Calculated properties

According to DD-PBE0 on HSE06 geometries, a N–Nb defect pair (N_O–Nb_Zr) in monoclinic ZrO2 [No. 14] (charge -1, spin 1/2, on the O site with 4 Zr at a mean 2.21 Å, about C1 symmetry, nucleus: Nb with 6 O at 2.03 to 2.28 Å and 1 N at 2.04 Å, part of the defect and with the most spin) has a Voronoi spin population of the atom of 0.755 electrons.
According to HSE06-D3//r²SCAN+rVV10, CH3COOH/NiO(100) (clean surface) (coverage 0.73 per nm², reacted: split into C2H3O2 (on Ni) and H (on O), 1 O-H bond opened) (remark: not checked against measurements; no Hubbard U; other products may be lower) has a reactive chemisorption energy, gas-phase reference (negative = exothermic) of -1.31 eV.
According to transition-state theory on r²SCAN+rVV10, the reaction WF6 → WF5* + F* (dissociative adsorption) on InAs(110) surface without adsorbates (1.57 nm² cell) (remark: this method missed its lab check on barriers) has a log10 of the rate constant in s⁻¹ from the adsorbed state at 300 °C of 4.7 and a log10 of the rate constant in s⁻¹ from the adsorbed state at 400 °C of 5.9.
At the DFT-PBEsol level, Mn_3 on low-temperature (α) cristobalite SiO2(101), 4.9 F·nm⁻² (unreacted with the surface) (remark: the same calculation in r2SCAN+rVV10 missed its lab check; the flat form isn't level) shows a ΔE(upright or heaped − flat-lying) of -1.34 eV.
At the HSE06 ΔSCF on r²SCAN+rVV10 geometries level, a Ti atom (in C6H18N3O3Ti; bonded to 3 N, and to O of the surface) of the adsorbed product of the step O-Ti(NMe2)3* + O3 → O-Ti(NMe2)2(NMeCH2-OOOH)* (earlier: Ti(NMe2)4 binds at O-H and loses NMe2 as HNMe2) on hydroxylated (001) surface of anatase TiO2 with 4.7 terminal OH groups per nm² (coverage 0.78 per nm²) (remark: its lab check passed, but had no case like this; the real surface's full reconstruction is left out; the product may have lower forms; less sure for a transition metal in a compound) shows a Ti 2p3/2 relative binding energy (substrate line set to zero) of -2.40 eV.
At the DFT-r2SCAN level, Au migration by the vacancy mechanism in PtAl2 [Fm-3m] (on Al's site, paired with a vacancy of Al, rich limits set by the pure elements or spontaneous vacancies, ignoring other compounds) (remark: this method missed its lab check; an upper bound; diffusion in real samples may be far faster) shows an activation energy of diffusion with equilibrium vacancies, Pt-rich of 1.88 eV and an activation energy of diffusion with equilibrium vacancies, Al-rich of 3.33 eV.
At the DFT-HSE06 level, V_O defect in the interface region of a-HfO2 on a-SiO2 (0.3 Å into the amorphous SiO2 from interface 2, total charge +1, reaction: H in the O vacancy → the vacancy + H on a nearby anion) (remark: one path at one site in one model; not checked against measurements) shows a forward activation energy of 2.33 eV, a back-reaction barrier, Eb,rev of 0.07 eV and an energy of reaction (final minus initial state) of 2.26 eV.
According to BEEF-vdW on rev-vdW-DF2 geometries, an ordered monolayer of the phosphonic acid C18H39O3P (R-PO(OH)2 → RPO3* + H2, R = octadecyl) on clean silver (111) surface (4.63 molecules per nm², 1 per cell) (remark: this kind of calculation missed its lab check; such changes were mostly too negative) has a ΔWF upon coating of 0.75 eV.
According to r²SCAN ΔSCF, the nearest metal to an H on metal at an O vacancy holding one H (charge +1) in amorphous In-Ga-Zn oxide (In:Ga:Zn = 3:1:1) (remark: not checked against measurements; a learned potential made the glass; some sites include a lasting rearrangement of the glass) has a 1σ width of the Ga 2p core-level shift (CLS) distribution for the 8 sites where that species is Ga of 0.32 eV and a 1σ width of the In 3d core-level shift (CLS) distribution for the 10 sites where that species is In of 0.18 eV.
At the RPBE//rev-vdW-DF2 level, N2O* dissociating to NO* + N* on Ru(0001) at 1.9 chd/nm² (1.59 nm² cell, chd: 1,3-cyclohexadiene) shows a transition-state energy relative to the adsorbed reactant of 0.17 eV, an Ea of the reverse step, with the products adsorbed apart as the reference of 2.06 eV and an apparent activation energy relative to the gas-phase reactant of -0.21 eV.
At the rev-vdW-DF2//r²SCAN+rVV10 level, the reaction Y* + 3 F* + Sn(acac)2(g) → YF2(acac)(g) + SnF(acac)(g) at the added Y atom (originally bonded to 6 F) on YF3(010) slab with one more YF3 unit (1.66 nm² cell) (remark: r2SCAN+rVV10 missed its lab check on which materials etch) shows an overall reaction energy per atom removed of 1.99 eV.
According to transition-state theory on HSE06-D3(BJ)//r²SCAN+rVV10, the etch step XeF2(g) → F (on 1 Zn) + XeF (on 1 S) (XeF2 breaking its Xe-F bond) on bare zinc-blende ZnS(110) (1.22 nm² cell) (remark: not checked against measurements) has a log10 of the rate per vacant site in s⁻¹ for barrier crossing from the gas phase, 1 Torr and 25 °C of 1.3, a log10 of the rate per vacant site in s⁻¹ for barrier crossing from the gas phase, 1 Torr and 250 °C of 1.6, a log10 of the rate per vacant site in s⁻¹ for barrier crossing from the gas phase, 1 Torr and 600 °C of 2.0, a log10 of the rate constant (s⁻¹) from the adsorbed state at 25 °C of 1.8, a log10 of the rate constant (s⁻¹) from the adsorbed state at 250 °C of 6.4 and a log10 of the rate constant (s⁻¹) from the adsorbed state at 600 °C of 8.8.
According to harmonic transition-state theory on RPBE//rev-vdW-DF2, the surface reaction HF* + O* → OH* + F* on the Pt(111) surface has a log10 of the forward rate coefficient in s⁻¹ per surface site at 200 °C, for unit coverages of the reactants of 4.0, a log10 of the forward rate coefficient in s⁻¹ per surface site at 300 °C, for unit coverages of the reactants of 5.3 and a log10 of the forward rate coefficient in s⁻¹ per surface site at 400 °C, for unit coverages of the reactants of 6.2.
According to ωB97M-V/SMD//B3LYP-D4 with no outer waters, the aqueous conversion of [Ni(C5H7O2)2(H2O)2] (octahedral, triplet, ligand bound by 4 carbonyl O) to [Ni(C5H7O2)2(H2O)] (square pyramidal, triplet, ligand bound by 4 carbonyl O) (balanced by liquid water; ligand, in any protonation state: acetylacetonate) (remark: not checked against measurements) has a change in standard Gibbs free energy at 25 °C of 17.8 kJ/mol.
At the PBEsol ΔSCF on r²SCAN+rVV10 geometries level, an Al atom (in AlCl2; bonded to 2 Cl, and to 3 Ta of the surface) of the adsorbed product of the step AlCl3 → AlCl2* + Cl* on bare Ta(110) surface (coverage 0.81 per nm²) (remark: its lab check passed, but had no case like this; its calibration, in a metal, may not carry over; the product may have lower forms) shows a binding energy of the Al 2p3/2 photoemission line (zero at the Fermi level, calibrated using one measured line) of 73.37 eV.
According to RPBE+D4, Ti at the coincidence interface between Rh(111) and bilayer graphene (one solute atom per 0.81 nm², matched at 13:16 surface cells, rotated by 13.9°, graphene strained by -1.6% and -1.6%) (remark: the same calculation in r2SCAN missed its lab check; an idealized interface, with no sites tried inside the graphene; its dispersion energy is unsure; its electronic state is unsure) has a strengthening/embrittling energy per solute atom in the Rice-Wang model (solute on the cleaved graphene face, embrittling when negative) of 6.43 eV.
At the harmonic transition-state theory on r²SCAN+rVV10//rev-vdW-DF2 level, the loss of one F ligand from Al(N(CH3)2)F2* to form Al(N(CH3)2)F* and F* on NiAl(100) with Al termination (remark: the same calculation in rev-vdW-DF2 missed its lab check on barriers) shows a log10 kf(200 °C) in s⁻¹ of 7.0, a log10 kf(300 °C) in s⁻¹ of 8.1, a log10 kf(400 °C) in s⁻¹ of 8.8, a log10 of the backward rate constant in site⁻¹ s⁻¹ at 300 °C and unit coverages of 8.1 and a log10 of the reactive sticking probability at 300 °C of 0.0.
According to optB88-vdW on rev-vdW-DF2 geometries, an ordered monolayer of C6H6O (R-OH → RO* + H*, R = phenyl, H* on a surface anion) on bare hexagonal La2O3(0001) (2.99 molecules per nm², 2 per cell) (remark: not checked against measurements; includes a rearrangement of the surface) has a reaction energy per molecule relative to the uncoated surface and gas-phase molecules (negative = favorable) of -1.85 eV.
According to HISS, interstitial O in amorphous In-Ga-Zn-O with an In:Ga:Zn atomic ratio of 2:1:2 (at a site where it rests at charge 0 as a peroxide ion, with O bonded to Ga at 1.97 Å, In at 2.24 Å, and O bonded to Zn at 1.98 Å, Zn at 2.00 Å, Zn at 2.43 Å, Fermi level at the conduction band minimum, against ½O2) (remark: a learned potential made the glass; not checked against measurements, and a related check on crystals missed; one site in one model; a lower form exists) has a formation energy of the defect in the -2 charge state of -1.77 eV.
According to DD-PBE0 on HSE06 geometries, a La–Y defect pair (La_Zr–Y_Hf) in hafnium zirconium oxide HfZrO4 [No. 7] (polar orthorhombic phase, Hf and Zr in alternate (001) planes, charge -1, spin 1/2, about C1 symmetry, nucleus: Y with 7 O at 2.19 to 2.31 Å, part of the defect, 4.5 Å from the atom with the most spin) (remark: this charge is never the stable one; the isotropic part lacks core polarization) has a ⁸⁹Y isotropic hyperfine coupling constant of -0.04 MHz and a ⁸⁹Y dipolar hyperfine coupling constant T (A∥ = A_iso + 2T) of -0.03 MHz.
At the PBE0-D3(BJ)//ωB97X-D3(BJ) level, the oxidative addition reaction [Cu(acac)] + CH3OH → [CuH(CH3O)(acac)] in the gas phase (acac: acetylacetonate) (remark: the same calculation in ωB97M-V missed its lab check on transition metals' reaction enthalpies; a species has a lower, rearranged form) shows a ΔHr(T = 298 K) of 93.8 kJ/mol.
At the r²SCAN+rVV10 level, the ligand transfer F* + Zn(C2H5)2 → C2H5* + ZnF(C2H5), which hands C2H5 to the added Zr atom (originally bonded to 6 F) on β-ZrF4(100) slab with one ZrF4 unit added (1.54 nm² cell) (remark: this method missed its lab check on barriers; a lower path may exist) shows a forward activation barrier starting from the adsorbed reactant of 0.19 eV, an apparent activation barrier relative to the separated reactants of -0.63 eV and an ETS − E_products(ads) of 0.17 eV.
According to ωB97M-V//ωB97X-D3(BJ), the gas-phase reaction SiCl(CH3)3 + SiH3OSiOSiH3 → Si(CH3)3(SiCl(OSiH3)2) (second reactant: a molecular model of a twofold Si, which is a silylene; surface modeled: silica) (remark: not checked against measurements) has a molar Gibbs energy change on reaction at 300 °C and a pressure of 1 bar of -25.8 kJ/mol and a molar Gibbs energy change on reaction at 400 °C and a pressure of 1 bar of -8.5 kJ/mol.
According to HSE06 ΔSCF on r²SCAN+rVV10 geometries, a surface O atom (bonded to 3 Al, and to Hf of the adsorbate; 1.3 Å below the adsorbate-free surface's top heavy atom) beside intact adsorbed HfCl4 on hydroxylated α-Al2O3(1-102), with 4.1 terminal OH and 4.1 bridging OH per nm² (coverage 0.82 per nm²) (remark: its lab check passed, but had no case like this; a bond of the surface opens) has an EB(O 1s) (adsorbate-free surface E_vac = 0, calibrated to one experimental line) of 535.22 eV and an O 1s relative binding energy (substrate line set to zero) of -0.53 eV.
According to r²SCAN+rVV10, cubic zinc-blende ZnO with La substituted on 8.33% of the cation sites and 4.17% of the cation sites left vacant for charge compensation (stress-free, one quasi-random Zn42La4O48 cell) has a Zn effective coordination number of 4.0, a mean bond length around Zn of 1.968 angstrom, a La effective coordination number of 4.8, a mean bond length around La of 2.371 angstrom, an O effective coordination number of 3.6 and a mean bond length around O of 1.975 angstrom.
At the DFT-HSE06 level, C on N's site next to Mg on Si's site in β-Si3N4 [P63/m] (charge 0, spin 1/2, on the N site with 3 Si at a mean 1.73 Å, about C1 symmetry, nucleus: Si with 4 N at 1.71 to 1.89 Å, 2.68 Å from the atom with the most spin) (remark: the isotropic part lacks core polarization) shows a ²⁹Si A-tensor principal component of least magnitude of -16.0 MHz, a ²⁹Si A-tensor principal component of second-largest magnitude of -16.3 MHz and a ²⁹Si principal hyperfine coupling constant of largest magnitude of -22.4 MHz.
According to HSE06 on r²SCAN geometries, a Ga atom (bonded to 4 O; 3.43 Å from the defect) at interstitial H (charge -1; as H on metal; nearest metals Ga at 1.6 Å, Zn at 1.9 Å, Zn at 3.1 Å, In at 3.2 Å and In at 3.3 Å) in non-crystalline In–Ga–Zn oxide with [In]:[Ga]:[Zn] = 2:1:3 (remark: such values missed their lab check; a learned potential made the glass; usually not the lowest form at this charge; includes a lasting rearrangement of the glass) has a nuclear quadrupole coupling constant C_Q of ⁷¹Ga of 8.2 MHz.
According to DFT-r2SCAN, substitutional titanium on the silicon site in the vicinity of the polar-face 4H-SiC/SiO2 interface (1.3 Å into the 4H-SiC from interface 2, the C face, (000-1), of 4H-SiC against SiO2, at a site bonded to 4 C) (remark: one site in one model; one charge is only metastable; includes a wider rearrangement of the stack) has an Et − Ev (+2/+1), 4H-SiC of -1.16 eV.
According to r²SCAN ΔSCF on HSE06+D3(BJ) geometries, a Hf atom (bonded to 5 O at 1.95 to 2.31 Å and 1 S at 2.52 Å; 2.3 Å from the defect's centre; 2.2 Å into the amorphous HfO2 from the interface) at an O vacancy (charge 0; 1.1 Å into the amorphous HfO2 from the interface) in a stack of amorphous HfO2/monolayer MoS2 stack (remark: atoms' shifts narrowly missed their lab check; one small model of the interface; includes a wider rearrangement of the stack; atoms move off their sites; the frozen core made Hf's shifts 21% too large in test molecules) has a ΔEB(Hf 4f) referenced to the average line position inside the a-HfO2 layer without the defect of -0.79 eV.
At the CCSD(T)//ωB97X-D3(BJ) level, the gas-phase ion-pair formation e⁻ + TeCl(OSiMe3) → Te(OSiMe3)⁺ + Cl⁻ + e⁻ (remark: not checked against measurements) shows a 0 K thermochemical limit for the reaction of 7.07 eV.
According to TASK on r²SCAN+rVV10 geometries, a ferroelectric Pca2_1 ZrO2(001) film sandwiched between Ti-terminated TiN(111) electrodes under short-circuit conditions (8 cation planes thick, rock-salt TiN strained to fit the film, abrupt single-domain model, polarization counted from cubic fluorite, with 1/2 F added for each outermost cation at its top interface, polarized away from the top interface) (remark: the same calculation in HSE06 missed its lab check; a band edge is near the Fermi level in r2SCAN+rVV10, so carriers may spill into the film; electrons in the film probably pin an interface's barrier) has an electron barrier height for polarization directed away from the interface of 0.92 eV, an electron Schottky barrier height with polarization pointing toward the interface of 0.15 eV, a hole barrier Φh at the interface with negative bound polarization charge of 4.23 eV and a hole injection barrier at the electrode to which the polarization points of 4.99 eV.
At the binary-encounter-Bethe (BEB) theory on G0W0 levels//ωB97X-D3(BJ) level, gaseous VOCl3 (name: trichlorooxovanadium) (remark: not checked against measurements) shows a σ_max (total electron-impact ionization) of 14.3 Å² and an electron impact energy at maximum σ_ion of 76 eV.